compound & space group & system & functional & remark & result \\
\hline
magnesium boride MgB4 & Pnma & substitutional chromium on the magnesium site (Cr_Mg), substituted fraction x = 1/8 & PBEsol & - & net spin moment of the cell 4.075 μB; largest spin moment on one atom 3.251 μB \\
thallium zinc tin selenide Tl2ZnSnSe4 & I-42m & (100) slab, film thickness 4.0 Å & PBEsol & - & surface energy 0.24 J/m2 \\
MoW2Se2Te4 & P3m1 & neutral vacancy on the molybdenum sublattice (V_Mo), 36-site supercell & DSH & doubtful & calculated gap between filled and empty levels 0.159 eV \\
Y2CS & R-3m & substitutional nitrogen on the carbon site (N_C), substituted fraction x = 1/7 & LDA & doubtful: it includes the strain energy of another functional's geometry & substitution energy -3.53 eV \\
tantalum chromium oxide Ta2Cr2O11 & R-3m & ultrathin sheet, thickness 1 layer & r²SCAN+rVV10 & - & cleavage energy 0.38 J/m2 \\
intermetallic Pd2In3 & P4/mbm & - & HSE06 & - & density of states within about 0.2 eV of the Fermi level 0.303 states/eV per atom \\
scandium hafnium zirconium nitride Sc2HfZr5N8 & I4/mmm & - & PBEsol & - & density of states within about 0.4 eV of the Fermi level 0.297 states/eV per atom; energy of mixing from ScZr3N4 and ScHf3N4 in the Pm-3m structure -1.857 meV/atom \\
KLiMnCl6 & P312 & - & PBEsol+U & doubtful & calculated widest gap near the Fermi level 1.449 eV \\
Na3Ba3SbBi2 & P31m & neutral bismuth self-interstitial (Bi_i), 27-atom cell, μ_i = μ_i(pure element) & HSE06 & doubtful: it includes the strain energy of another functional's geometry & defect formation energy 1.61 eV \\
PuBi & Fm-3m & W substituting for Pu, 1 in 16 & PBEsol & - & density of states within about 0.4 eV of the Fermi level 3.633 states/eV per atom; spin polarisation near the Fermi level 92.41 %; largest spin moment on one atom 5.044 μB \\
cadmium zinc sulfide Cd3ZnS4 & R3m & (11-20) slab, film thickness 6.0 Å & PBEsol & - & electron affinity 4.04 eV \\
SbInSeTe2 & R3m & - & PET-OMAD-S+D3(BJ) (machine-learned potential) & - & volume 27.1 Å³/atom \\
intermetallic HfPtZn & Cmcm & (100) slab, film thickness 4.3 Å & PBEsol & doubtful & density of states within about 0.2 eV of the Fermi level 0.709 states/eV per atom \\
LaNiBi & P63/mmc & In substituting for Bi, 1 in 12 & PET-OMat-S (machine-learned potential) & - & substitution energy 0.77 eV \\
MoCs2OF5 & - & (100)-oriented slab, ≈10-Å-thick layer, film plane {110} in the underlying cubic frame, outermost F exchanged for Br & PBEsol & - & ionization energy 5.01 eV \\
intermetallic Fe4PtPd & F-43m & substitutional gold on the iron site (Au_Fe), doped with 6.25% gold & PBEsol+DMFT & - & largest lasting moment of a d shell in the paramagnet 2.186 μB; largest instantaneous moment of a d shell 2.552 μB \\
intermetallic Pt5Cu6Zn & Immm & (001) slab, film thickness 11.4 Å & vdW-DF3-opt2 & doubtful: it includes the strain energy of another functional's geometry & surface energy 2.05 J/m2 \\
platinum tin molybdenum sulfide PtSnMoS6 & P312 & ultrathin sheet, thickness 1 layer & r2SCAN & - & calculated band gap 0.51 eV \\
ZrHf6C3N4 & C2/m & neutral vacancy on the carbon sublattice (V_C) (site 2 of 2), 42-atom cell, μ_i = μ_i(pure element) & LDA & doubtful: it includes the strain energy of another functional's geometry & defect formation energy 1.62 eV \\
indium aluminum sulfide InAlS3 & - & ultrathin sheet & HISS & - & ionization energy 8.00 eV \\
intermetallic ScAu2Al & Fm-3m & - & r2SCAN & - & density of states within about 0.4 eV of the Fermi level 0.392 states/eV per atom \\
barium strontium hafnium oxide BaSr2Hf3O9 & P4/mmm & neutral strontium self-interstitial (Sr_i), 30-atom cell, μ_i = μ_i(pure element) & OFR2 & doubtful: it includes the strain energy of another functional's geometry & defect formation energy 6.92 eV \\
Cs3Y3Zn3BiSe8 & P1 & close pair & PBEsol & - & calculated widest gap near the Fermi level 0.707 eV; calculated gap between filled and empty levels 0.707 eV \\
yttrium manganese chromium silicide YMnCrSi2 & I-4m2 & substitutional lutetium on the yttrium site (Lu_Y), substituted fraction x = 1/5 & r2SCAN & doubtful: it includes the strain energy of another functional's geometry & substitution energy 0.31 eV \\